surface reaction CH3C(N)NCHO_ads → CH3C(N)NCO_ads + H_ads on single-crystal Cu(111) | optB88-vdW//rev-vdW-DF2 (remark: not checked against measurements) | reaction energy at infinite separation of the adsorbed species 0.55 eV
Sc(OH)2(H2O)-OSc(OH)2(H2O) (solvent: water), before any attack on the bond shown by the dash, its lowest tautomer has a proton moved | B3LYP-D4/C-PCM | interatomic distance r(Sc-O) for the bond to the departing group 2.069 Å
amorphous In-Ga-Zn oxide (In:Ga:Zn = 1:1:2), Ga atom (bonded to 4 O; 2.90 Å from the defect) at interstitial H (charge +1; as a hydroxyl; nearest metals Ga at 2.4 Å, Zn at 2.5 Å, Zn at 2.6 Å, Zn at 2.8 Å and Ga at 2.9 Å) | r2SCAN (remark: not checked against measurements; a learned potential made the glass; without the cell's charged background, about 0.2 eV higher per unit of positive charge; with the core hole its sign may differ) | ΔEB(Ga 1s, initial state) with respect to the pristine-film Ga average 0.33 eV | initial-state ΔBE(Ga 1s) vs. the same atom without the defect -0.04 eV
trigonal W2C (ditungsten carbide) (space group #162), vacancy-mediated Ni diffusion, on W's site, paired with a vacancy of W | RPBE on r2SCAN geometries (remark: not checked against measurements) | vacancy–solute binding energy, positive for attraction 0.24 eV
gas-phase reaction ZnMe(OAc) → ZnMe + OAc | a collision-limit estimate on ωB97M(2)//PBE0-D3(BJ) (remark: not checked against measurements) | upper-limit estimate of log10(k∞ / s⁻¹) at T = 200 °C -31.5 | upper-limit estimate of log10(k∞ / s⁻¹) at T = 300 °C -22.8 | upper-limit estimate of log10(k∞ / s⁻¹) at T = 400 °C -16.7
GeSi3 (space group P-4m2), Na on Ge's site, an ordered alloy | r2SCAN (remark: this charge state isn't settled; may be far off, from a poor partition) | sodium Bader net charge at a total defect charge of -1 0.79 e | sodium Bader net charge at a total defect charge of -2 0.79 e
amorphous TiO2 with 4.1 OH/nm², HfCl4 adsorbed on a full inhibitor layer of (dimethylamino)trimethylsilane (bound by SiMe3(NMe2) + H* → SiC3H9* + C2H7N; 3.4 per nm²), less one molecule per cell,, 1.46 nm² cell, gas at 10 Pa | transition-state theory on ωB97M-V//r2SCAN+rVV10 (remark: not checked against measurements; one patch of a glass that a learned potential made; with estimated vibrations) | log10 θeq of the intact molecule at 250 °C, neglecting reactions 0.0
w-GaN with 41.7% Sc on the cation sublattice, ordered as complete columns parallel to c, stress-free, Ga28Sc20N48 cell, single domain | LDA (remark: the same calculation in r2SCAN+rVV10 missed its lab check) | piezoelectric strain constant d33 18.3 pm/V | piezoelectric strain constant d31 -6.9 pm/V | piezoelectric strain constant d15 -3.5 pm/V | effective piezoelectric coefficient d33,f of a clamped film along c 9.64 pm/V
beta-silicon nitride (space group #176), Mg-Hf pair (Mg_Si–Hf_Si), charge -2, C1 but nearly Cs symmetry | HSE06 at r2SCAN's lattice | average distance between the defect Mg atom and 4 neighboring N atoms 1.935 Å
zincblende aluminum arsenide (space group #216), B substituting for As, charge -2, no free-carrier scattering | PBEsol (partly with r2SCAN force constants) + T-matrix and Boltzmann transport (remark: the same calculation in r2SCAN missed its lab check on dopants that give free carriers; the defect's scattering is probably a little low) | kL (300 K, defect conc. 1e17 cm⁻³) 70.5 W/m-K | phonon heat conductivity for 1 × 10¹⁸ defects per cubic centimetre at 300 K 69.7 W/m-K | lattice thermal conductivity κl (300 K, 1e19 defects/cm³) 63.5 W/m-K | lattice thermal conductivity at 300 K for a defect concentration of 1 × 10²⁰ cm⁻³ 41.1 W/m-K | kL (300 K, defect conc. 1e21 cm⁻³) 16.2 W/m-K
cubic C (carbon) (space group #227), substitutional Mo atom, net spin 0 μB at charge +2 and 1 μB at charge +1 | r2SCAN (remark: a lower electronic state was found; one charge would lose its carrier to a band; such barriers missed their lab check, and real ones can be far lower) | classical thermal barrier for hole capture from the 1D configuration-coordinate model, starting charge state +1 0.43 eV | nonradiative hole capture barrier in the Marcus approximation, charge state +1 before capture 0.38 eV
gas-phase reaction [Sn(OiPr)4]2 → 2 Sn(OiPr)4 | PBE0-D3(BJ) (remark: not checked against measurements) | heat of dissociation at 298 K 127.7 kJ mol⁻¹ | ΔrS(298 K, 1 bar) 218 J/(mol K)
surface reaction CH3CH(CH3)OH_ads → CH3C(CH3)OH_ads + H_ads on single-crystal W(110) | r2SCAN+rVV10//rev-vdW-DF2 (remark: not checked against measurements) | reaction energy at infinite separation of the adsorbed species -0.45 eV
diamond cubic Si (space group Fd-3m), interstitial H next to interstitial H, charge 0, nearly D2d symmetry, local vibrational mode: the 3rd highest of 4, mainly a rattling of the whole H2 molecule | HSE06 at r2SCAN's lattice | harmonic mode frequency ω (64-site supercell, Brillouin zone sampled at one point) 776 cm⁻¹
(111)-oriented rock-salt MgO/BeO superlattice, 2 and 1 cation planes in turn, stress-free, space group Pc, pseudocubic axes a ≤ b ≤ c | LDA (remark: the same calculation in PBEsol on the r2SCAN+rVV10 structure missed its lab check; the rock-salt cell is probably only metastable; the rock-salt cell is far from its ideal form; functionals give different space groups) | optical relative permittivity parallel to a 3.10 | high-frequency relative permittivity ε∞ in the b direction 3.10 | high-frequency relative permittivity parallel to the c axis 3.12
baddeleyite (zirconium dioxide), H-Nb pair (H_i–Nb_Zr), charge 0, C1 symmetry, local vibrational mode: the highest of 3, mainly a stretch of Nb-H | r2SCAN | fraction of the mode's kinetic energy localized on the defect's H atom 0.99
substitutional F at the O site in a-InGaZnO with In:Ga:Zn = 1:4:1, at an O site originally bonded to Ga at 1.87 Å, Ga at 2.10 Å, In at 2.18 Å | HSE06 (remark: a learned potential made the glass; not checked against measurements; one site in one model) | E_CBM - E(+/-) -0.92 eV
a-In-Zn-O (cation ratio In:Zn = 5:1), In atom (bonded to 5 O; 3.78 Å from the defect) at an O vacancy holding one H (charge +1; as H on metal; the missing O was bonded to 4 In and 1 Zn; nearest metals Zn at 1.9 Å, In at 2.4 Å, In at 2.6 Å, In at 2.8 Å and In at 2.8 Å) | HSE06 on r2SCAN geometries (remark: such values missed their lab check, which had only other elements; a learned potential made the glass; the sign means little, as η is near 1) | nuclear quadrupole interaction constant C_Q(¹¹⁵In) -314 MHz
amorphous multicomponent oxide with In, Ga and Zn cations in a mole ratio of 2:1:1, O atom (bonded to 2 In, 1 Ga and 1 Zn; 3.07 Å from the defect) at interstitial H (charge -1; as H on metal; nearest metals In at 1.8 Å, In at 1.9 Å, Ga at 2.8 Å, In at 3.4 Å and Ga at 3.5 Å) | r2SCAN (remark: not checked against measurements; a learned potential made the glass; usually not the lowest form at this charge; without the cell's charged background, about 0.2 eV higher per unit of positive charge; with the core hole its sign may differ) | ΔEB(O 1s, initial state) with respect to the pristine-film O average 0.08 eV | initial-state ΔBE(O 1s) vs. the same atom without the defect 0.36 eV
Gd–Sc co-doped polar o-phase ZrO2 (Pca2_1) with Gd on 3.12% and Sc on 3.12% of cation sites, compensated by vacancies on 1.56% of O sites, stress-free, one quasi-random Zr30GdScO63 cell, uniform polarization reversal with the polar and spacer layers swapping roles | LDA (remark: not checked against measurements) | transition-state energy for polarization switching, relative to the initial polar state 32.9 meV per formula unit | energy of the switched state relative to the initial state, with the dopant sites unchanged 20.4 meV per formula unit | spontaneous polarisation along c, taken as half the switched charge 50.8 μC cm⁻²
TiN (100), bare, reaction Mo(NMe2)4 → C8H23MoN4* + H* (by C-H scission, on the surface's metal atoms; Mo(NMe2)4 = tetrakis(dimethylamido)molybdenum), 1.16 nm² cell, gas at 10 Pa | transition-state theory on rev-vdW-DF2//r2SCAN+rVV10 (remark: this method missed its lab check on sticking probabilities; assumes that the H is carried off; crowded by its periodic images; other bonds change too; the path was followed in a higher electronic state) | log10 of the net rate per site in s⁻¹ at 150 °C, ignoring competing reactions 4.2 | log10 of the net rate per site in s⁻¹ at 250 °C, ignoring competing reactions 4.1 | log10 of the net rate per site in s⁻¹ at 350 °C, ignoring competing reactions 4.1 | log10 of the net rate per site in s⁻¹ at 450 °C, ignoring competing reactions 4.1
isolated system of one neutral fluorine atom and one neutral gold atom, lowest electronic state found, head-on collision, by centre-of-mass energy | scalar-relativistic Hartree-Fock (remark: not checked against measurements) | minimum interatomic separation R_min in a collision at 1 eV 1.619 Å | minimum interatomic separation R_min in a collision at 3 eV 1.526 Å | minimum interatomic separation R_min in a collision at 10 eV 1.366 Å | minimum interatomic separation R_min in a collision at 30 eV 1.178 Å | minimum interatomic separation R_min in a collision at 100 eV 0.942 Å | minimum interatomic separation R_min in a collision at 300 eV 0.721 Å
monoclinic Mo3Al8 (space group #12), Al self-interstitial, cell with β = 101° | r2SCAN (remark: not checked against measurements) | migration volume for diffusion along [100] 1.2 Å3 | Vineyard attempt frequency along a 3.2 THz | magnitude of the imaginary frequency at the saddle point for migration along a 3.5 THz
the aqueous cleavage of the Si-O bond of SiF3-OGe(OH)3 (a cluster model of SiGe's oxide) by H3PO4, 3 further explicit waters, etchant at 1 mol/L, associative path | LC-ωPBE-D3(BJ)/SMD//B3LYP-D4 (remark: this method missed its lab check) | Δ‡G at 25 °C (greatest increase from the reactants or any preceding local minimum) 34.0 kJ mol⁻¹ | decadic logarithm of the Eyring–Polanyi rate per bond in s⁻¹ at 25 °C with etchant at 1 mol dm⁻³ 6.8